DFT results

conversion of the ring species cyclo[C(CH₂CH₃)CH₂CH₂CH₂CH₂CH]* to cyclo[C(CH₂CH₃)CH₂CH₂CH₂CHCH]* with release of H* onto Mo(111)
functional: rev-vdW-DF2
remark: not checked against measurements
reaction energy (each species adsorbed separately): -0.45 eV

conversion of adsorbed CH₃C(O)CHCCHC and adsorbed oxygen into adsorbed CH₂C(O)CHCCHC and adsorbed OH on Ru(0001)
functional: optB88-vdW//rev-vdW-DF2
remark: not checked against measurements
reaction energy (each species adsorbed separately): 0.46 eV